{"compound": "Cd5SSe4", "space_group": "R3m", "method": "DFT-PBEsol", "directional harmonic mean hole mass ⟨1/mh*⟩⁻¹ [mₑ]": 0.160, "GH [GPa]": 15.83, "Young's modulus (Voigt–Reuss–Hill average) [GPa]": 43.23, "second-order elastic constant C11 [GPa]": 79.64, "second-order elastic constant C12 [GPa]": 42.65}
{"compound": "Cd3Zn2STe4", "space_group": "R3m", "method": "N12", "directional harmonic mean hole mass ⟨1/mh*⟩⁻¹ [mₑ]": 0.204}